DFT results

Calculations on the initial uptake of bis(ethylcyclopentadienyl)ruthenium after the inhibitor acetic acid (100 Pa; a layer with a one-molecule gap in each cell wherever it stays) on clean Ru(0001) vs. amorphous SiO2 with 4.1 OH/nm² (precursor at 10 Pa) with transition-state theory on r2SCAN+rVV10 (no better than guessing on published processes) (remark: this method missed its lab check on sticking probabilities; first steps on ideal surfaces, not a film's selectivity; one patch of a glass that a learned potential made; the slab has a lower form; this approach missed its lab check on selectivity; uptake on Ru(0001) is rough) yield a log10 of the uptake rate ratio of Ru(0001) to SiO2 at 150 °C of 15.9 and a log10 of the uptake rate ratio of Ru(0001) to SiO2 at 250 °C of 12.9.